Simulation summary

| Compound | Symmetry | Case | Theory | Frequency at 50% cumulative lattice thermal conductivity [cm⁻¹] | Frequency at 90% cumulative lattice thermal conductivity [cm⁻¹] |
|---|---|---|---|---|---|
| Ca3Se2S | P-3m1, No. 164 | at 600 K | r2SCAN+rVV10 | 79 | 152 |
| chalcostibite copper antimony disulfide | - | at 300 K | r2SCAN+rVV10 | 37 | 71 |
| H-lanthanum borate | P21/m, No. 11 | at 300 K | DFT (r2SCAN) | 59 | 235 |
| NaSr4Sb3O12 | P21/c, No. 14 | at 300 K | DFT (r2SCAN) | 50 | 213 |
| Cu2CrS4 | I-42m, No. 121 | at 600 K | r2SCAN+rVV10 | 53 | 138 |
| Cs2NaScP2 | Ibam, No. 72 | at 300 K | r2SCAN+rVV10 | 40 | 169 |
| CaCuMg14O16 | Pmmm, No. 47 | at 300 K | DFT (r2SCAN) | 70 | 246 |
| Hg2Mo2O7 | P-1 | at 600 K | DFT (r2SCAN) | 50 | 697 |